orthorhombic Hg₂SeS (space group Cmmm) was studied in DFT (r2SCAN), where its enthalpy of formation equals -0.19 eV atom⁻¹.

NiWO4 (space group P2/c) was studied in r2SCAN+U, with HSE06's ε∞, where its static ε_r equals 14.6. In the lab, it shows a static permittivity of 19.7 (298 K, eps33, at 5-500 kHz).